First-principles data

[rev-vdW-DF2] SnPtSe2S2 (space group Cm), 1 + 1 superlattice: average nearest-neighbor distance around Se (CN = 3) = 2.613 Å, average nearest-neighbor distance around S (CN = 3) = 2.523 Å
[GGA-PBEsol] strontium selenite (space group P21/m): average nearest-neighbor distance around Se (CN = 3) = 1.713 Å